Simulation summary

transition-state theory on PBEsol with r²SCAN+rVV10's prefactor predicts that a single Fe adatom at a triangular-microfacet step edge (B step) on the (111) face of Ir (remark: the same calculation in r2SCAN+rVV10 missed its lab check on barriers) has a single-path hop rate of a step-attached adatom along the step foot at 25 °C of 380 s⁻¹, a single-path hop rate of a step-attached adatom along the step foot at 100 °C of 36000 s⁻¹, a single-path hop rate of a step-attached adatom along the step foot at 250 °C of 6.5e+06 s⁻¹ and a single-path hop rate of a step-attached adatom along the step foot at 400 °C of 1.2e+08 s⁻¹.